DFT results

three-N-backbonded Ga dangling bond plus NH$_2$ near the interface between SiO$_2$ and the polar faces of GaN, SiO$_2$/GaN interface 1, gallium-polar (0001) orientation of the GaN, 0.6 Å into the GaN; HISS (remark: one site in one model; the site was built around H, so may be tight; a lower structure may be missing; the passivant also bonds to other atoms; its depth differs with its charge; not checked against measurements); binding energy with respect to a gas-phase NH$_2$ radical, positive when bound, with charge q = +1 before and after 1.11 eV; binding energy with respect to a gas-phase NH$_2$ radical, positive when bound, with charge q = 0 before and after 3.87 eV; binding energy (positive if bound) relative to a free NH$_2$ radical, Fermi level at the VBM of GaN 2.57 eV; E$_{bind}$ (gas-phase NH$_2$ radical reference, >0 = bound), E$_F$ at midgap of GaN 2.48 eV; binding energy of NH$_2$ (positive for bound) referenced to the free NH$_2$ radical, E$_F$ at the conduction-band minimum of GaN 3.87 eV
a Si dangling bond (backed by three O) with added NH2 near the interface of SiO2 on Si(110), 4.3 Å into the amorphous SiO2 from interface 2; r2SCAN (remark: one site in one model; the site was built around H, so may be tight; a lower structure may be missing; not checked against measurements); binding energy with respect to a gas-phase NH$_2$ radical, positive when bound, with charge q = 0 before and after 4.95 eV; E$_b$ (positive = bound) vs. free NH$_2$ radical, E$_F$ = E$_{VBM}$ of Si 4.41 eV; binding energy (positive if bound) relative to a free NH$_2$ radical, Fermi level at mid-gap of Si 4.79 eV; E$_b$ (>0 bound, free NH$_2$ radical reference) with E$_F$ at the CBM of Si 4.95 eV